Simulation summary

compound, space group, method, "theoretical excess of the least direct gap over the band gap by G0W0, before the exciton [eV]"
Na2NbO6Sb, R3, G0W0 from r2SCAN, 0.03
BaB2O4, R3c, G0W0 from r2SCAN, 0.09
zirconium oxide ZrO2, P42/nmc, G0W0 from r2SCAN, 0.09
CaF12Si2Sr, P-42m, G0W0 from r2SCAN, 0.00
α-AgO3V, C2/c, G0W0 from r2SCAN, 0.02